First-principles data

* SnSSe (space group P3m1, #156), sheet, 1L nanosheet: PBE+D3(BJ) energy of cleavage 0.3 J m-2